Simulation summary

a-InGaZnO4 cooled at a rate of 3 × 10¹² K/s, O atom (bonded to 1 In, 1 Ga and 2 Zn; to 1 Ga and 2 Zn without the defect; 2.81 Å from the defect) at interstitial H (charge -1; as a hydroxyl; nearest metals Ga at 2.6 Å, Ga at 2.6 Å, Zn at 3.1 Å, Zn at 3.1 Å and Zn at 3.2 Å) | r2SCAN meta-GGA (remark: such values missed their lab check; a learned potential made the glass; metals trap two of the electrons, and in HSE06 such forms are almost never as stable as charge +1; includes a lasting rearrangement of the glass; the sign means little, as η is near 1) | ¹⁷O quadrupolar coupling constant C_Q 2.35 MHz | quadrupolar asymmetry parameter ηQ 0.94